Calculations on SrMg₉Ag₃ in C2/m, monoclinic with DFT-r2SCAN yield an avg. Bader vol. (Sr) of 21.9 Å³, an avg. Bader vol. (Mg) of 13.6 Å³ and an avg. Bader vol. (Ag) of 48.4 Å³.

With DFT-r2SCAN, we obtain for Ba(AsF₃)(AsF₆)₂ in P2₁2₁2₁, orthorhombic an avg. Bader vol. (Ba) of 24.3 Å³, an avg. Bader vol. (As) of 9.1 Å³ and an avg. Bader vol. (F) of 15.2 Å³.

With DFT-r2SCAN, we obtain for Zn3TeO6 in C2/c an avg. Bader vol. (Zn) of 9.7 Å³, an avg. Bader vol. (Te) of 8.5 Å³ and an avg. Bader vol. (O) of 12.6 Å³.

Calculations on ScRhSb in F-43m, cubic with DFT-r2SCAN yield an avg. Bader vol. (Sc) of 11.3 Å³, an avg. Bader vol. (Rh) of 23.2 Å³ and an avg. Bader vol. (Sb) of 27.6 Å³.

With DFT-r2SCAN, we obtain for TiTaCr in Imma, orthorhombic an avg. Bader vol. (Ti) of 11.9 Å³, an avg. Bader vol. (Ta) of 20.9 Å³ and an avg. Bader vol. (Cr) of 16.1 Å³.

Calculations on LaPdCuGa2 in P4/nmm with DFT-r2SCAN yield an avg. Bader vol. (La) of 22.0 Å³, an avg. Bader vol. (Pd) of 22.4 Å³, an avg. Bader vol. (Cu) of 16.7 Å³ and an avg. Bader vol. (Ga) of 17.1 Å³.

Calculations on RuIrZn₆ in Pmm2, orthorhombic with DFT-r2SCAN yield an avg. Bader vol. (Ru) of 17.6 Å³, an avg. Bader vol. (Ir) of 19.9 Å³ and an avg. Bader vol. (Zn) of 11.8 Å³.

Calculations on Ni₂RhIr in I-4m2, tetragonal with DFT-r2SCAN yield an avg. Bader vol. (Ni) of 9.9 Å³, an avg. Bader vol. (Rh) of 13.6 Å³ and an avg. Bader vol. (Ir) of 15.7 Å³.

With DFT-r2SCAN, we obtain for Li₄Y₃BiS₈ in R-3m, rhombohedral an avg. Bader vol. (Li) of 4.0 Å³, an avg. Bader vol. (Y) of 14.2 Å³, an avg. Bader vol. (Bi) of 20.6 Å³ and an avg. Bader vol. (S) of 31.6 Å³.

With DFT-r2SCAN, we obtain for NaBiO₂ in C2/c, monoclinic an avg. Bader vol. (Na) of 8.7 Å³, an avg. Bader vol. (Bi) of 20.5 Å³ and an avg. Bader vol. (O) of 16.5 Å³.

With DFT-r2SCAN, we obtain for Ti4CoIr3 in I4/mmm an avg. Bader vol. (Ti) of 9.1 Å³, an avg. Bader vol. (Co) of 14.0 Å³ and an avg. Bader vol. (Ir) of 22.3 Å³.

Calculations on YZnAsO in P4/nmm, tetragonal with DFT-r2SCAN yield an avg. Bader vol. (Y) of 13.9 Å³, an avg. Bader vol. (Zn) of 13.6 Å³, an avg. Bader vol. (As) of 28.2 Å³ and an avg. Bader vol. (O) of 13.1 Å³.

With DFT-r2SCAN, we obtain for AgGa2Sn2 in P4/mbm an avg. Bader vol. (Ag) of 21.6 Å³, an avg. Bader vol. (Ga) of 18.3 Å³ and an avg. Bader vol. (Sn) of 25.4 Å³.

Calculations on YTiSb in P4/nmm, tetragonal with DFT-r2SCAN yield an avg. Bader vol. (Y) of 17.9 Å³, an avg. Bader vol. (Ti) of 15.7 Å³ and an avg. Bader vol. (Sb) of 36.7 Å³.

Calculations on Ca₂Ta₂O₆F in Fd-3m, cubic with DFT-r2SCAN yield an avg. Bader vol. (Ca) of 11.5 Å³, an avg. Bader vol. (Ta) of 9.9 Å³, an avg. Bader vol. (O) of 13.6 Å³ and an avg. Bader vol. (F) of 13.6 Å³.

Calculations on Y₂MgCo₂ in P4/mbm, tetragonal with DFT-r2SCAN yield an avg. Bader vol. (Y) of 17.4 Å³, an avg. Bader vol. (Mg) of 13.7 Å³ and an avg. Bader vol. (Co) of 28.2 Å³.

With DFT-r2SCAN, we obtain for MgZnO₂ in R-3m, rhombohedral an avg. Bader vol. (Mg) of 4.5 Å³, an avg. Bader vol. (Zn) of 8.5 Å³ and an avg. Bader vol. (O) of 12.5 Å³.

With DFT-r2SCAN, we obtain for MgPt₈In₂ in Immm, orthorhombic an avg. Bader vol. (Mg) of 4.9 Å³, an avg. Bader vol. (Pt) of 18.7 Å³ and an avg. Bader vol. (In) of 15.0 Å³.

With r2SCAN+rVV10, we obtain for Ba₅Sn₂Bi₅ in C2/m, monoclinic an avg. Bader vol. (Ba) of 31.0 Å³, an avg. Bader vol. (Sn) of 35.3 Å³ and an avg. Bader vol. (Bi) of 49.0 Å³.

With DFT-r2SCAN, we obtain for Hf₂ZrTaN₄ in P2/m, monoclinic an avg. Bader vol. (Hf) of 10.7 Å³, an avg. Bader vol. (Zr) of 11.3 Å³, an avg. Bader vol. (Ta) of 12.1 Å³ and an avg. Bader vol. (N) of 11.7 Å³.

With r2SCAN+rVV10, we obtain for BaY₂Te₄ in Cmcm, orthorhombic an avg. Bader vol. (Ba) of 28.6 Å³, an avg. Bader vol. (Y) of 16.6 Å³ and an avg. Bader vol. (Te) of 46.5 Å³.

Calculations on Ni₅RuPt₆ in Immm, orthorhombic with DFT-r2SCAN yield an avg. Bader vol. (Ni) of 10.0 Å³, an avg. Bader vol. (Ru) of 13.2 Å³ and an avg. Bader vol. (Pt) of 16.3 Å³.

With r2SCAN+U, we obtain for CaMnO2 in P4/mmm an avg. Bader vol. (Ca) of 10.6 Å³, an avg. Bader vol. (Mn) of 10.8 Å³ and an avg. Bader vol. (O) of 14.0 Å³.

Calculations on ScTiRhIr in F-43m with DFT-r2SCAN yield an avg. Bader vol. (Sc) of 9.3 Å³, an avg. Bader vol. (Ti) of 9.7 Å³, an avg. Bader vol. (Rh) of 19.9 Å³ and an avg. Bader vol. (Ir) of 23.8 Å³.